First-principles data

Compound  System  Method  W–F Wiberg bond index  Smallest Wiberg bond order between W and an oxo ligand  Highest W–oxo Wiberg bond order  W–OH Wiberg bond index  WBI_min(W–OH2)  Maximum tungsten–water bond order (Wiberg)
[WO$_2$F(OH)(H$_2$O)$_2$](aq)  distorted octahedral structure, 2S + 1 = 1  ωB97M-V/SMD//B3LYP-D4 with no outer waters  0.58  1.66  1.69  0.80  0.20  0.22